DFT results

Calculations on a Zn atom (bonded to 4 O at 1.95 to 2.08 Å) in amorphous InGaZnO4 (cooled at 3 K/ps) (defect-free, quenched sample 8) with LAK on r2SCAN geometries (remark: such values missed their lab check; a learned potential made the glass) yield a ⁶⁷Zn quadrupole coupling C_Q (eQV_zz/h) of -16.0 MHz.